{"compound": "La2MgSb4", "space_group": "P-4m2", "method": "r2SCAN+rVV10", "R at λ = 450 nm [%]": 45, "R at λ = 550 nm [%]": 39, "R at λ = 633 nm [%]": 37, "R at λ = 650 nm [%]": 36}
{"compound": "SrRuIrAs2", "space_group": "I-4m2", "method": "r2SCAN", "R at λ = 450 nm [%]": 41, "R at λ = 550 nm [%]": 42, "R at λ = 633 nm [%]": 46, "R at λ = 650 nm [%]": 46}
{"compound": "Ti4CuC2S", "space_group": "P-6m2", "method": "r2SCAN", "R at λ = 450 nm [%]": 48, "R at λ = 550 nm [%]": 43, "R at λ = 633 nm [%]": 47, "R at λ = 650 nm [%]": 47}
{"compound": "Zr2Pd4ZnAl", "space_group": "P-3m1", "method": "r2SCAN", "R at λ = 450 nm [%]": 46, "R at λ = 550 nm [%]": 42, "R at λ = 633 nm [%]": 34, "R at λ = 650 nm [%]": 35}
{"compound": "TaW7", "space_group": "Im-3m", "method": "r2SCAN", "R at λ = 450 nm [%]": 53, "R at λ = 550 nm [%]": 54, "R at λ = 633 nm [%]": 58, "R at λ = 650 nm [%]": 58}
{"compound": "SrMg5Ni2", "space_group": "Immm", "method": "r2SCAN", "R at λ = 450 nm [%]": 71, "R at λ = 550 nm [%]": 67, "R at λ = 633 nm [%]": 62, "R at λ = 650 nm [%]": 61}
{"compound": "LuRh3C", "space_group": "Pm-3m", "method": "r2SCAN", "R at λ = 450 nm [%]": 52, "R at λ = 550 nm [%]": 56, "R at λ = 633 nm [%]": 50, "R at λ = 650 nm [%]": 49}
{"compound": "Sc3PtGa3", "space_group": "C2/m", "method": "r2SCAN", "R at λ = 450 nm [%]": 43, "R at λ = 550 nm [%]": 50, "R at λ = 633 nm [%]": 52, "R at λ = 650 nm [%]": 54}
{"compound": "YIr3P", "space_group": "I4mm", "method": "r2SCAN", "R at λ = 450 nm [%]": 54, "R at λ = 550 nm [%]": 53, "R at λ = 633 nm [%]": 57, "R at λ = 650 nm [%]": 58}
{"compound": "Sc4PdAgGa2", "space_group": "R-3m", "method": "r2SCAN", "R at λ = 450 nm [%]": 38, "R at λ = 550 nm [%]": 42, "R at λ = 633 nm [%]": 42, "R at λ = 650 nm [%]": 42}
{"compound": "CaMg2", "space_group": "P63/mmc", "method": "r2SCAN", "R at λ = 450 nm [%]": 68, "R at λ = 550 nm [%]": 73, "R at λ = 633 nm [%]": 85, "R at λ = 650 nm [%]": 85}
{"compound": "SrZrNi2As2", "space_group": "P6_3/mmc", "method": "r2SCAN", "R at λ = 450 nm [%]": 35, "R at λ = 550 nm [%]": 41, "R at λ = 633 nm [%]": 44, "R at λ = 650 nm [%]": 45}
{"compound": "Y2Ru", "space_group": "P-62m", "method": "r2SCAN", "R at λ = 450 nm [%]": 58, "R at λ = 550 nm [%]": 56, "R at λ = 633 nm [%]": 54, "R at λ = 650 nm [%]": 54}
{"compound": "Sc3Ti2TaN6", "space_group": "C2/m", "method": "r2SCAN", "R at λ = 450 nm [%]": 17, "R at λ = 550 nm [%]": 45, "R at λ = 633 nm [%]": 71, "R at λ = 650 nm [%]": 73}
{"compound": "BaPtSn2Ge", "space_group": "I4mm", "method": "r2SCAN", "R at λ = 450 nm [%]": 55, "R at λ = 550 nm [%]": 55, "R at λ = 633 nm [%]": 53, "R at λ = 650 nm [%]": 53}
{"compound": "CaAu10Bi", "space_group": "Pmmm", "method": "r2SCAN", "R at λ = 450 nm [%]": 47, "R at λ = 550 nm [%]": 56, "R at λ = 633 nm [%]": 67, "R at λ = 650 nm [%]": 67}